{"compound": "Hf₂ZrNbS₈", "space_group": "P3m1", "system": "at p = 8 GPa", "method": "r2SCAN+rVV10", "density of states within about 0.4 eV of the Fermi energy [states/eV per atom]": 0.224}
{"compound": "Ca₃Sc₂HfO₉", "space_group": "P3̄m1", "system": "at the lattice parameters of Ba₃Sc₂HfO₉", "method": "rMS-RPBEl", "density of states within about 0.4 eV of the Fermi energy [states/eV per atom]": 0.720}
{"compound": "Li₂Al", "space_group": "Immm", "method": "r2SCAN meta-GGA", "density of states within about 0.4 eV of the Fermi energy [states/eV per atom]": 0.254}
{"compound": "VSn₃S₇Se", "space_group": "P3m1", "system": "biaxially strained by -3% in the (0001) plane, cell otherwise fixed", "method": "rVV10", "density of states within about 0.4 eV of the Fermi energy [states/eV per atom]": 0.285, "spin polarization near the Fermi level [%]": 67.46, "highest spin magnetic moment among all atomic sites [Bohr magnetons]": 1.100, "strain energy per atom [meV per atom]": 18.59, "mean in-plane stress σ_∥ (positive = tensile) [GPa]": -4.778}
{"compound": "Ta₂Sn₃Te₁₀", "space_group": "P3̄m1", "system": "under biaxial strain of +1% in the (0001) plane", "method": "rev-vdW-DF2", "density of states within about 0.4 eV of the Fermi energy [states/eV per atom]": 0.648, "strain energy per atom [meV per atom]": 1.501, "mean in-plane stress σ_∥ (positive = tensile) [GPa]": 0.617}
{"compound": "FeZn₁₃", "space_group": "C2/m", "method": "vdW-DF-cx", "density of states within about 0.4 eV of the Fermi energy [states/eV per atom]": 0.285}
{"compound": "InBi₄Se₇", "space_group": "P3̄m1", "system": "under biaxial strain of +2% in the (0001) plane", "method": "DFT-LDA", "remark": "doubtful: the average over energy may be far from the value at the Fermi level itself, and can even change the other way", "density of states within about 0.4 eV of the Fermi energy [states/eV per atom]": 0.253}
{"compound": "La4PS7", "space_group": "P-4m2", "method": "GAM", "density of states within about 0.4 eV of the Fermi energy [states/eV per atom]": 0.198}